crystal & space group & case & theory & remark & result \\
\hline
TiW & Cmme & (010) surface, 6.8 Å film & DFT (r2SCAN) & - & work function 4.73 eV \\
ordered W0.5Mo0.5Se2 & P-6m2, No. 187 & point defect Fe_W, on 1 of 4 sublattice sites & HISS & - & net spin moment of the cell 2 μB; largest spin moment on one atom 3.266 μB \\
Hg3SeTe2(010) slab & Imm2, No. 44 & 13.6 Å thick & Stillinger-Weber (force field) & - & surface energy 0.44 J/m² \\
YScTa2O8 & P2, No. 3 & - & DFT (r2SCAN) & doubtful & electron effective mass 1.89 electron masses \\
MnPd10(100) slab & C2/m, No. 12 & 13.4 Å thick & vdW-DF2 & - & magnetic moment 0.50 μB per atom \\
Ba12Sr3P2Te13 & Fmm2, No. 42 & near pair & DFT (PBEsol) & doubtful & interaction energy of the pair (negative for attraction) 0.027 eV \\
BaFe2H6(10-11) slab & P6/mmm, No. 191 & 6.2 Å thick & PET-OMat-S (machine-learned potential) & - & surface energy 0.54 J/m² \\
AgInTe2 & Pna21 & (010) surface, 13.6 Å film & DFT (PBEsol) & - & ionization energy 5.02 eV \\
YIrZn & P31m & Gd substituting for Y, 1 in 9 & optPBE-vdW & doubtful: it includes the strain energy of another functional's geometry & substitution energy 0.06 eV \\
Pb4SnS4Se(010) slab & Imm2, No. 44 & 5.9 Å thick & DFT (PBEsol) & - & electron affinity 3.06 eV \\
orthorhombic LaYO3(100) slab & - & 9.1 Å thick & vdW-DF-cx & doubtful: it includes the strain energy of another functional's geometry & surface energy 1.30 J/m² \\
TiNbAlN(11-20) slab & P-6m2, No. 187 & 4.5 Å thick & r2SCAN+SOC & - & surface energy 2.27 J/m² \\